Calculated properties

Calculations on wurtzite GaN (space group P63mc) (+1.2% uniaxial strain along [1-100]) with GW (G₀W₀@PBEsol) yield a calculated minimum vertical band gap of 3.000 eV. Experiment gives unstrained GaN (P63mc) a band gap of 3.45 eV (298 K, direct).

Calculations on Ta₃SbO₁₀ (space group Pmm2, No. 25) (ε_[001] = +1.2%, uniaxial) with PET-OMAD-S (machine-learned potential) yield an atomic volume of 13.9 Å3/atom.

Calculations on PtSi (space group Pm3̄m, No. 221) with SevenNet-0 (machine-learned potential) yield a total-energy difference E − E_Pnma of 388.5 meV atom⁻¹.

With PET-OMAD-S (machine-learned potential), we obtain for cubic TiS2 (space group Fd-3m) a lowest Γ-point phonon frequency excluding acoustic modes (imaginary reported as negative) of 98.68 cm-1.

With DFT (PBEsol), we obtain for ordered CdHf₀.₅Ti₀.₅O₃ (space group R3, No. 146) ((0001) biaxial strain, ε = +1%) an a of 5.492 angstrom, a unit cell dimension c of 13.78 angstrom, a mass density of 7.571 g/cm^3, a mean NN distance of 2.030 angstrom, a shortest Cd–X distance (X in the first shell) of 2.215 angstrom and a maximum distance from Cd to its first-shell neighbors of 2.499 angstrom.

With GLLB-SC, we obtain for 3C-SiC (space group F4̄3m, No. 216) ((111) biaxial strain, ε = -3%) a direction-averaged hole mass mh (harmonic mean) of 0.540 m_e. In experiments on unstrained SiC (3C, F-43m), the hole mass is 0.45 m_e.

Calculations on a nanosheet of ZrSe₂ (in-plane uniaxial ε = +6%, ⊥ shortest lattice translation, other dimensions kept constant) with GFN1-xTB (tight binding) yield an energy relative to the unstrained structure of 21.79 meV atom⁻¹ and a uniaxial membrane stress (negative in compression) of 2.557 N/m.

With DFT (PBEsol), we obtain for Sn₂CdAu (space group P3̄m1, No. 164) an atomic volume of 24.5 Å3/atom.

With LAK, we obtain for AlScLa₂O₆ (space group P4/mmm, No. 123) a formation enthalpy of -3.67 eV/atom.

Calculations on Ga₂CS (space group P3m1, No. 156) with PET-OMat-S (machine-learned potential) (remark: without LO-TO splitting) yield a highest phonon wavenumber at q = 0 (without LO–TO splitting) of 590 cm-1.

Calculations on Ga₂InAs₃ (space group Imm2, No. 44) with DFT-LDA yield an atomic volume of 24.2 Å3/atom.

With DFT (r2SCAN), we obtain for FeSe (space group Cmme, No. 67) ((001) biaxial strain, ε = +1.5%) a density of states within about 0.4 eV of the Fermi energy of 0.305 states/eV per atom and a highest spin moment of any atom of 2.751 μ_B.

With AM05, we obtain for rock-salt VO (+3% equibiaxial strain in (110), other strain components zero) a calculated band gap of 0.00 eV.

With DFT (PBE), we obtain for Fe3Co3Ni4 (space group P4mm) (-1% uniaxial strain along [001]) a calculated band gap of 0.00 eV.

Calculations on MnNb2O6 (space group P42/mnm) (-0.8% uniaxial strain along [110]) with DFT (PBEsol) yield a net spin moment of 0.56 Bohr magnetons per atom.

Calculations on Ga₂InP₃ (space group P3m1, No. 156) ((0001) biaxial strain, ε = +0.5%) with DFT (PBEsol) (remark: without LO-TO splitting) yield a highest phonon wavenumber at q = 0 (without LO–TO splitting) of 367 cm-1.